First-principles data

## Y3Co2Sn3 (space group C2/m), (010) surface, 8.6 Å film
r²SCAN results
average nearest-neighbor distance ⟨dNN⟩: 2.680 angstrom
film thickness t from the outermost nuclear positions: 6.929 angstrom
smallest interatomic separation: 2.430 angstrom

## Ba-Ga compound Ba3Ga2, film with its surfaces parallel to the (110) planes, thickness of about 12 Å, with substitution of the outermost Ba by Eu
HSE results
electronic density of states near the Fermi level (within about 0.2 eV): 0.610 states/eV per atom
spin polarisation of the electronic states near the Fermi level: 9.78 %
maximum site-projected spin moment: 7.059 μ_B

## tetragonal Ag-In-Sn compound Ag15InSn4 (space group P4/mmm), neutral indium on the silver site (In_{Ag}) (site 3 of 6), supercell of 40 atoms
r²SCAN results
mean outward displacement of first-shell atoms from the defect site: 0.044 angstrom
maximum atomic displacement in the host lattice: 0.088 angstrom

## tetragonal V-Cu-Al compound VCuAl (space group P4/nmm), (100) face, 7.6 Å slab
r²SCAN results
vacuum work function: 3.77 eV

## tetragonal Lu-Pb compound LuPb2 (space group I4/mmm), (101) face, 10.9 Å slab
r²SCAN results
remark: doubtful
electronic density of states near the Fermi level (within about 0.2 eV): 0.782 states/eV per atom

## monoclinic cesium strontium tin sulfide (Cs2SrSn2S4) (space group C2/m), indium dopant on a tin site (In_{Sn}), 1 of 6 replaced
r²SCAN results
energy of substitution: -0.08 eV

## orthorhombic Ba4SeTe3 (space group Cmmm)
HSE results
computed energy gap: 2.37 eV

## orthorhombic W-Ru-Cu-Al compound W2RuCuAl4 (space group Pmm2), neutral vacant aluminum site (Vac_{Al}) (next to 6 Al, 2 Ru and 4 W), supercell of 32 atoms
GGA-PBEsol results
electronic density of states near the Fermi level (within about 0.4 eV): 0.508 states/eV per atom

## tetragonal LiO2Cl (space group P4_2/ncm), freestanding sheet, layer count 1
r²SCAN results
CBM depth below vacuum: 1.28 eV

## rhombohedral scandium chloride (Sc7Cl12) (space group R-3), indium dopant on a scandium site (In_{Sc}) (6-fold site), 1 of 14 replaced
BLYP results
remark: doubtful: it includes the strain energy of another functional's geometry
energy of substitution: 1.33 eV

## NaIBr3 (space group P-1)
N12-SX results
remark: doubtful
hole effective mass (harmonic mean over directions): 0.865 m0

## B2 UAs, (110) face, 9.8 Å slab
HSE results
vacuum work function: 3.79 eV

## monoclinic Cs2CaZn2Se3S (space group Cm)
HSE results
computed energy gap: 2.95 eV

## RbTlLiMnH6 (space group P3m1)
r²SCAN results
ΔHf: -0.12 eV/atom

## BaLaNO (space group Pmc21), neutral F interstitial, 32-atom cell
r2SCAN+D4 results
computed HOMO-LUMO energy gap ΔEHL: 0.000 eV

## tetragonal cadmium tin telluride (CdSn2Te3) (space group I4/mmm)
r²SCAN results
electronic density of states near the Fermi level (within about 0.4 eV): 0.185 states/eV per atom

## tetragonal CdZnGe2As4 (space group I-4)
GGA-PBEsol results
computed energy gap: 0.00 eV

## hexagonal barium molybdenum selenide (BaMo3Se3) (space group P6_3/m), (0001) face, 11.2 Å slab
HSE results
computed energy gap: 0.00 eV

## monoclinic Mg-Au-Ag compound Mg2Au3Ag4 (space group C2/m), (001) face, 8.1 Å slab
r²SCAN results
vacuum work function: 4.63 eV

## monoclinic SrTeV2O8 (space group C2/m)
r²SCAN results
remark: doubtful: two programs disagree under PBEsol
imaginary part of the refractive index at 589 nm: 0.153
imaginary part of the refractive index at 193 nm: 1.240

## 1T-ZrTe2 (space group P-3m1)
HSE results
electronic density of states near the Fermi level (within about 0.4 eV): 0.172 states/eV per atom

## monoclinic Ca-Ag-Ga compound CaAg3Ga3 (space group P2_1/m), (010) face, 10.9 Å slab
mBEEF results
computed energy gap: 0.00 eV

## Ba3LaAg4 (space group P4/mmm), neutral Ba-on-La antisite, 32-atom cell, from the pure elements
r2SCAN+rVV10 results
E_form: 0.16 eV

## tetragonal nickel rhodium sulfide (NiRh2S4) (space group I4_1/amd)
PBEsol+DMFT results
largest persistent d-electron local moment in the paramagnet: 0.170 μ_B
largest equal-time local magnetic moment of any d shell: 1.204 μ_B